Calculated properties

B1 Be1 Cr1 O4 [No. 12] by DFT-PBE => formation energy -2.20 eV per atom
Na4 O5 S1 [No. 15] by DFT-r2SCAN => formation energy -1.58 eV per atom